{"compound": "a-HfO2 with an OH site density of 6.7 sites/nm²", "system": "full inhibitor layer of butanethiol (bound by BuSH + OH* → C4H9S* + H2O), lateral cell area 1.19 nm², 3.3 molecules per square nanometre", "method": "r2SCAN+rVV10", "remark": "one patch of a glass that a learned potential made", "highest occupied level of the slab (relative to vacuum) [eV]": -5.71, "lowest unoccupied level of the slab (relative to vacuum) [eV]": -1.85}
{"compound": "W", "space_group": "Im-3m", "system": "Al migration by the vacancy mechanism, on W's site, paired with a vacancy of W", "method": "RPBE on r2SCAN geometries", "remark": "the same calculation in r2SCAN missed its lab check on differences between solutes", "activation energy of diffusion with equilibrium vacancies [eV]": 4.91, "activation energy of diffusion at a fixed vacancy concentration [eV]": 1.67}
{"compound": "cubic Al", "space_group": "Fm-3m, #225", "system": "substitutional Sb atom (Sb_Al)", "method": "LAK + defect scattering theory", "residual resistivity in the dilute limit [μΩ cm per at.%]": 1.14}
{"compound": "gas-phase ion-pair formation e⁻ + InCl3(OMe2) → InCl3⁻ + Me2O⁺ + e⁻", "method": "ωB97M-V//ωB97X-D3(BJ)", "remark": "not checked against measurements", "thermochemical threshold energy at 0 K [eV]": 8.35}
{"compound": "4H-SiC(0001):H", "system": "reaction H(g) + H* → H2(g) (abstraction by a radical) at a surface Si atom, surface supercell of 0.98 nm²", "method": "ωB97M-V//r2SCAN+rVV10 with a CCSD(T) cluster correction", "remark": "not checked against measurements", "adsorption energy before reaction (negative if bound) [eV]": 0.02, "reaction energy (from the separated reactants to the separated products) [eV]": -0.61, "reaction energy (from the separated reactants to the adsorbed products, before desorption) [eV]": -0.66, "desorption energy of the gaseous product [eV]": 0.05}
{"compound": "amorphous In-Ga-Zn-O (In:Ga:Zn = 3:1:2)", "system": "In atom (with a share of the trapped electrons; neighbours O at 2.16, 2.23, 2.24, 2.31 and 2.34 Å; nearest metal In at 2.96 Å; 2.6 Å from the defect) at interstitial H (charge -1; as a hydroxyl; nearest metals Zn at 2.4 Å, Zn at 2.4 Å, In at 2.6 Å, In at 2.7 Å and In at 2.9 Å)", "method": "r2SCAN meta-GGA", "remark": "not checked against measurements; a learned potential made the glass; the structure isn't a minimum in HSE06; it may ionize in a larger cell; metals trap two of the electrons, and in HSE06 such forms are almost never as stable as charge +1; includes a lasting rearrangement of the glass; without the cell's charged background, about 0.2 eV higher per unit of positive charge; with the core hole its sign may differ", "initial-state In 1s binding-energy shift (relative to its element's mean in the defect-free film) [eV]": 0.50, "initial-state In 1s binding-energy shift (relative to the same atom without the defect) [eV]": 0.17}
{"compound": "Si(111) with one H bonded to every outermost Si atom", "system": "etch step (*Si)GeH(OH)2 → *SiH + Ge(OH)2(g) (Ge(OH)2 leaving), cell area 1.15 nm²", "method": "r2SCAN+rVV10", "Si-H distance at the transition state (a bond that the reaction forms) [Å]": 1.84, "Ge-H distance at the transition state (a bond that the reaction breaks) [Å]": 1.79, "Ge-Si distance at the transition state (a bond that the reaction breaks) [Å]": 2.38, "lower bound on the transition state's imaginary frequency [cm-1]": 272}
{"compound": "pyridine adsorbed on Si0.5Ge0.5(100)-(2×1), with one H on each dimer atom", "system": "molecularly adsorbed at 0.82 per nm²", "method": "r2SCAN+rVV10", "remark": "one random arrangement of the alloy", "shortest nonbonded distance from adsorbate N to surface Ge [Å]": 3.49}